According to r2SCAN, LaBi5O9 (Cm) has an E_form of -1.64 eV per atom.

According to r2SCAN, LaBS₃ (Pna2₁) (remark: signs depend on the cell's orientation) has a Pockels tensor component r42 of -4.61 pm/V, a Pockels tensor component r23 of -3.52 pm/V, a Pockels tensor component r33 of 2.45 pm/V, a Pockels tensor component r13 of -0.07 pm/V and a Pockels tensor component r51 of -0.05 pm/V.

At the r2SCAN level, TiTa₂C₃ (titanium tantalum carbide) (Immm) shows an orientation-averaged linear CTE (100 K) of 2.8 ×10⁻⁶ K⁻¹, an orientation-averaged linear CTE (200 K) of 4.6 ×10⁻⁶ K⁻¹, an orientation-averaged linear CTE (300 K) of 5.8 ×10⁻⁶ K⁻¹, an orientation-averaged linear CTE (400 K) of 6.4 ×10⁻⁶ K⁻¹, an orientation-averaged linear CTE (500 K) of 6.8 ×10⁻⁶ K⁻¹ and an orientation-averaged linear CTE (700 K) of 7.2 ×10⁻⁶ K⁻¹.

At the r2SCAN+U level, MnPtGeO6 (P-31c) (at 600 K) shows a phonon frequency below which 50% of the heat is carried for a grain size of 100 nm of 104 cm⁻¹ and a phonon frequency below which 90% of the heat is carried for a grain size of 100 nm of 295 cm⁻¹.

According to r2SCAN+U and HSE06, Ba₂CoSi₂O₇ (C2/c) has a maximum polar-mode LO frequency ωLO of 1048 cm⁻¹.

At the r2SCAN with spin–orbit coupling level, electrons in MgAl2Te3Se (P1) shows a 300 K Seebeck coefficient when doped to 1e+18 carriers per cubic centimeter of -405 uV/K, a 300 K Seebeck coefficient when doped to 1e+19 carriers per cubic centimeter of -218 uV/K, a 300 K Seebeck coefficient when doped to 1e+20 carriers per cubic centimeter of -102 uV/K and a 300 K Seebeck coefficient when doped to 1e+21 carriers per cubic centimeter of -46 uV/K.

At the r2SCAN+rVV10 level, K2MgCl4 (I4/mmm) shows a cell volume per atom of 26.5 Å³ per atom.

According to r2SCAN, Sr₂MgRhO₆ (strontium magnesium rhodium oxide) (I4/m) has a shortest Rh–O distance of 1.91 Å, a shortest Mg–O distance of 2.03 Å and a shortest Sr–O distance of 2.61 Å.